{"compound": "hydroxylated monoclinic HfO2(-111), with 2.3 terminal OH and 2.3 bridging OH per nm²", "system": "surface Hf atom (bonded to 6 O, and to F of the adsorbate; 1.9 Å below the adsorbate-free surface's top heavy atom) beside intact adsorbed hexafluoroacetylacetone (enol), coverage 0.76 per nm²", "method": "HSE06 ΔSCF on r²SCAN+rVV10 geometries", "remark": "its lab check passed, but had no case like this; at best metastable, as a reacted form is lower; a bond of the surface opens; less sure for a transition metal in a compound", "hafnium 4f7/2 core-electron binding energy shift (ΔCEBE) from the same level in the substrate [eV]": 0.24}
{"compound": "(101) face of alpha-cristobalite SiO2 carrying 4.9 hydroxyls per square nanometre as single silanols", "system": "Hf atom (in C13H17Hf; bonded to 11 C, and to O of the surface) of the adsorbed product of the step O-H* + Hf(MeCp)2Me(OMe) → O-Hf(MeCp)2Me* + MeOH, 0.61 nm⁻² coverage", "method": "r²SCAN ΔSCF on r²SCAN+rVV10 geometries", "remark": "not checked against measurements; the product may have lower forms; less sure for a transition metal in a compound", "core-level Hf 4f7/2 binding-energy shift (relative to Hf bonded to O and 11 C in gaseous Hf(MeCp)2Me(OMe)) [eV]": 0.50, "initial-state part of the Hf 4f7/2 shift (relative to Hf bonded to O and 11 C in gaseous Hf(MeCp)2Me(OMe)) [eV]": 1.06, "final-state (screening) part of the Hf 4f7/2 shift (relative to Hf bonded to O and 11 C in gaseous Hf(MeCp)2Me(OMe)) [eV]": -0.56}